{"formula": "Ti2NiZn5", "sg": "I4/mmm", "case": "neutral Ti-on-Zn antisite (next to 4 Ni and 8 Zn), 32-atom cell", "xc": "r2SCAN+rVV10", "mean density of states in a window of roughly ±0.4 eV centred on E_F [states/eV per atom]": 0.618}
{"formula": "Zr2Nb2CN", "sg": "P4mm, tetragonal", "xc": "hybrid DFT (HSE06)", "mean density of states in a window of roughly ±0.4 eV centred on E_F [states/eV per atom]": 0.474}
{"formula": "Ag2Ti2HfS6", "sg": "P-31m", "case": "neutral S-on-Ag antisite, 33-atom cell", "xc": "DFT-LDA", "mean density of states in a window of roughly ±0.4 eV centred on E_F [states/eV per atom]": 0.496}
{"formula": "A15 V3Pd", "case": "Ga_V center, 1 in 24", "xc": "r2SCAN+SOC", "mean density of states in a window of roughly ±0.4 eV centred on E_F [states/eV per atom]": 1.144}
{"formula": "Ta3AlC2 MAX phase", "xc": "hybrid DFT (HSE06)", "mean density of states in a window of roughly ±0.4 eV centred on E_F [states/eV per atom]": 0.118}
{"formula": "CaHfCu4Al2", "sg": "P-6m2, hexagonal", "xc": "r2SCAN+SOC", "mean density of states in a window of roughly ±0.4 eV centred on E_F [states/eV per atom]": 0.410}
{"formula": "Pd3Ag2S", "sg": "P4132, cubic", "case": "neutral Ag_Pd center, 24-atom cell", "xc": "MS-PBEl", "mean density of states in a window of roughly ±0.4 eV centred on E_F [states/eV per atom]": 0.324}
{"formula": "Ti3Te5", "sg": "P-1, triclinic", "xc": "HSE03", "mean density of states in a window of roughly ±0.4 eV centred on E_F [states/eV per atom]": 0.501}
{"formula": "La2Cu3Ge", "sg": "Fmmm", "xc": "v2-sregTM", "mean density of states in a window of roughly ±0.4 eV centred on E_F [states/eV per atom]": 0.682}
{"formula": "Au5Sn", "sg": "R32", "xc": "HSE12s", "mean density of states in a window of roughly ±0.4 eV centred on E_F [states/eV per atom]": 0.220}
{"formula": "Hf2AlN", "sg": "R-3m, rhombohedral", "xc": "DFT (PBEsol)", "mean density of states in a window of roughly ±0.4 eV centred on E_F [states/eV per atom]": 0.340}
{"formula": "Fe5Pt4Ni7", "sg": "Pmmm, orthorhombic", "case": "Al_Fe center (site 2 of 3), 20% Al", "xc": "DFT (PBEsol)", "mean density of states in a window of roughly ±0.4 eV centred on E_F [states/eV per atom]": 0.877, "spin polarisation of the electronic states near the Fermi level [%]": -46.49, "net spin magnetization integrated over the cell [Bohr magnetons]": 16.84, "largest on-site spin moment [Bohr magnetons]": 3.032}
{"formula": "Ta3MoAs4P4", "sg": "Cm, monoclinic", "case": "W_Ta center (next to 5 As, 3 P and 3 Ta), 1 in 9", "xc": "r2SCAN+SOC", "mean density of states in a window of roughly ±0.4 eV centred on E_F [states/eV per atom]": 0.335}
{"formula": "La6RhZn2", "sg": "P-62m", "xc": "TM", "mean density of states in a window of roughly ±0.4 eV centred on E_F [states/eV per atom]": 1.279}
{"formula": "Nb3N2", "sg": "R-3c, rhombohedral", "case": "neutral H_i center, 40-atom cell", "xc": "optB88-vdW", "mean density of states in a window of roughly ±0.4 eV centred on E_F [states/eV per atom]": 0.469}
{"formula": "Fe13Si3", "sg": "Pm-3m", "case": "neutral Fe vacancy (site 2 of 4), 32-atom cell", "xc": "DFT (PBEsol)", "mean density of states in a window of roughly ±0.4 eV centred on E_F [states/eV per atom]": 0.986, "spin polarisation of the electronic states near the Fermi level [%]": 4.08, "net spin magnetization integrated over the cell [Bohr magnetons]": 46.45, "largest on-site spin moment [Bohr magnetons]": 2.389}
{"formula": "PbTe3", "sg": "P4/nmm, tetragonal", "case": "Al_Pb center, 1 in 8", "xc": "DFT (PBEsol)", "mean density of states in a window of roughly ±0.4 eV centred on E_F [states/eV per atom]": 0.468}
{"formula": "CdSnBi2", "sg": "I-42d, tetragonal", "case": "neutral V_Sn center, 32-atom cell", "xc": "hybrid DFT (HSE06)", "mean density of states in a window of roughly ±0.4 eV centred on E_F [states/eV per atom]": 0.398}
{"formula": "Mg2YSnN", "sg": "P4/mmm, tetragonal", "case": "neutral Sn_Y center, 30-atom cell", "xc": "hybrid DFT (HSE06)", "mean density of states in a window of roughly ±0.4 eV centred on E_F [states/eV per atom]": 0.130}
{"formula": "SnGe3", "sg": "Cmcm, orthorhombic", "case": "neutral V_Sn center, 32-atom cell", "xc": "DFT (r2SCAN)", "mean density of states in a window of roughly ±0.4 eV centred on E_F [states/eV per atom]": 0.154}
{"formula": "Hf2RuSi2", "sg": "P4/mbm, tetragonal", "case": "neutral Ru_Si center, 30-atom cell", "xc": "BLYP", "mean density of states in a window of roughly ±0.4 eV centred on E_F [states/eV per atom]": 0.481}
{"formula": "delta-Al3Ni2", "case": "Fe_Ni center, 1 in 18", "xc": "hybrid DFT (HSE06)", "mean density of states in a window of roughly ±0.4 eV centred on E_F [states/eV per atom]": 0.246}
{"formula": "V3W2Al", "sg": "P4/mmm", "xc": "optB86b-vdW", "mean density of states in a window of roughly ±0.4 eV centred on E_F [states/eV per atom]": 0.869}
{"formula": "SrPdPO5", "sg": "C2/c, monoclinic", "case": "Ag_Pd center, 1 in 4", "xc": "r2SCAN+rVV10", "remark": "doubtful: a missing or small moment may come from starting with too little spin, or none", "mean density of states in a window of roughly ±0.4 eV centred on E_F [states/eV per atom]": 0.255}